First-principles data

[DFT-r2SCAN] CaZnSi [P6̄m2], (112̄2) face: surface energy γ = 1.00 J/m2
[DFT-r2SCAN] α-Bi₂Te₃: ρ_calc = 7.28 g/cm³, formation energy ΔEcp relative to the most competing phases = -64 meV atom⁻¹, cohesive energy (E_coh) = 2.55 eV/atom; vs expt.: density 7.7 g/cm³ (rhombohedral, 293 K), cohesive energy 2.34 eV per atom (heats of formation)
[HSE06+D3] Cu₂HgSnSe₂S₂ [C2]: calculated band gap = 0.66 eV
[DFT-r2SCAN] ErIrGa [Pnma]: formation energy = -0.99 eV/atom
[HSE06+D3] BaCdAsF [P4/nmm]: calculated band gap = 1.65 eV
[DFT-HSE06] stannite Ag₂ZnSnS₄: calculated band gap = 1.36 eV
[DFT-r2SCAN] Bi15Mg32PO72 [P3]: volume = 11.3 Å³ per atom
[DFT-r2SCAN] Gd2Al3Si4 [Cmce], (101) surface: r2SCAN molecular adsorption energy of H₂ = -0.18 eV